{"formula": "β-acetonitrile (C₂H₃N)", "sg": "Cmc2₁, No. 36", "case": "uniaxial ε_[010] = +4.5%, ε⊥ = 0", "xc": "HSE06+D3", "computed direct band gap [eV]": 8.448, "strain-induced change in total energy [meV atom⁻¹]": 0.274, "stress along the uniaxial loading direction (positive for tension) [GPa]": 0.630}
{"formula": "Al7AsSb6", "sg": "I-4m2", "xc": "DFT-HSE06", "V/N [Å^3/atom]": 28}
{"formula": "orthorhombic NiTiSi₄", "sg": "F222, No. 22", "case": "in the unit cell of TiNiGe₄", "xc": "DFT-r2SCAN", "electronic density of states near the Fermi level (within about 0.2 eV) [states/eV per atom]": 0.523}
{"formula": "orthorhombic mercury tungstate (HgWO₄)", "sg": "Cmcm, No. 63", "xc": "DFT-r2SCAN", "hole effective mass (harmonic mean over directions) [m0]": 1.596}
{"formula": "tetragonal ZnBa₂F₆", "sg": "I4/mmm, No. 139", "case": "ε_biax = -2% in the (110) plane", "xc": "DD-RSH-CAM", "computed energy band gap [eV]": 10.8}
{"formula": "triclinic C₇H₃ClN₂O₂", "sg": "P1̄, No. 2", "case": "+0.8% uniaxial strain parallel to [010]", "xc": "r2SCAN+D3(BJ)", "computed direct band gap [eV]": 2.904}
{"formula": "tetragonal AgLa₅Se₈", "sg": "I4̄, No. 82", "xc": "BEEF-vdW", "hole effective mass (harmonic mean over directions) [m0]": 1.275}
{"formula": "rhombohedral Y₅SeP₄", "sg": "R3̄m, No. 166", "xc": "PET-MAD-S 1.6 (machine-learned potential)", "C44 [GPa]": 64.64, "isotropic Poisson ratio (VRH)": 0.222, "longitudinal sound velocity vl (polycrystalline) [km/s]": 5.559, "shear sound speed (polycrystalline) [km/s]": 3.325, "Debye characteristic temperature from elastic data [K]": 383.5}
{"formula": "monoclinic Sc₃Te₂Se₂", "sg": "C2/m, No. 12", "xc": "DFT-PBEsol", "Debye characteristic temperature from elastic data [K]": 296.6}
{"formula": "AlBiTe", "sg": "Pnma", "xc": "DFT-PBEsol", "remark": "doubtful: it relaxed to a cell whose proportions differ from the given one's by over 8%", "median photon energy hν for optical transitions [eV]": 2.784}
{"formula": "ZnAl2B6", "sg": "P63/mmc", "xc": "DFT-r2SCAN", "V/N [Å^3/atom]": 9}
{"formula": "M'-type yttrium tantalate", "case": "+2.4% shear deformation between [010] and [001]", "xc": "HSE06+BSE", "binding energy of the lowest zero-momentum exciton [eV]": 1.091, "excitation energy of the lowest-lying bright excitonic state [eV]": 5.489, "n(589 nm) with excitonic effects": 2.184}
{"formula": "trigonal GaIn₅P₃Sb₃", "sg": "P3m1, No. 156", "xc": "DFT-PBEsol", "V/N [Å^3/atom]": 29}
{"formula": "trigonal Ni₂CoV₂Si₄", "sg": "P3m1, No. 156", "xc": "SCAN", "electronic density of states near the Fermi level (within about 0.2 eV) [states/eV per atom]": 0.420, "near-EF spin polarization [%]": 50.12, "largest atomic spin magnetic moment [μB]": 0.736}
{"formula": "orthorhombic SnTi₃", "xc": "revTPSS", "V/N [Å^3/atom]": 17}
{"formula": "tetragonal Fe₉PdPt₂", "sg": "P4/mmm, No. 123", "case": "-1% uniaxial strain parallel to [001]", "xc": "TM", "electronic density of states near the Fermi level (within about 0.4 eV) [states/eV per atom]": 1.019, "near-EF spin polarization [%]": -55.05, "largest atomic spin magnetic moment [μB]": 2.704}
{"formula": "cesium sodium scandium chloride double perovskite", "case": "in the unit cell of Cs₂NaTbCl₆", "xc": "PBEsol+U+D3(BJ)", "remark": "doubtful", "hole effective mass (harmonic mean over directions) [m0]": 1.757}
{"formula": "monoclinic SnTeS₄", "sg": "P2/m, No. 10", "case": "+1.5% shear deformation between [100] and [010]", "xc": "HSE06+D3", "computed energy band gap [eV]": 1.3}
{"formula": "rhombohedral CrVTa₃N₅", "sg": "R3m, No. 160", "xc": "DFT-PBEsol", "electronic density of states near the Fermi level (within about 0.2 eV) [states/eV per atom]": 0.502, "near-EF spin polarization [%]": -1.01, "largest atomic spin magnetic moment [μB]": 1.734}
{"formula": "tetragonal PdZrSc₂", "sg": "P4/mmm, No. 123", "xc": "DFT-r2SCAN", "bulk elastic modulus [GPa]": 88}
{"formula": "ZrTaSnS6", "sg": "Cm", "xc": "optPBE-vdW", "E_form [eV atom⁻¹]": -1.1}
{"formula": "tetragonal CuLiPb₂S₂F₂", "sg": "P4̄m2, No. 115", "case": "ε_biax = -3.6% in the (001) plane, all other strains zero", "xc": "DFT-r2SCAN", "hole effective mass (harmonic mean over directions) [m0]": 0.965, "strain-induced change in total energy [meV atom⁻¹]": 27.20, "avg. in-plane stress (+ = tension) [GPa]": -7.029}
{"formula": "hexagonal ReMoS₄", "sg": "P6̄m2, No. 187", "xc": "rev-vdW-DF2", "reflectance at 589 nm [%]": 37.22, "refractive index n (λ = 589 nm)": 3.957, "extinction coefficient at 589 nm": 0.799, "refractive index n (λ = 193 nm)": 1.632, "extinction coefficient at 193 nm": 2.330}
{"formula": "rhombohedral Ga₇P₅Sb₂", "sg": "R3m, No. 160", "xc": "DFT-r2SCAN", "V/N [Å^3/atom]": 23}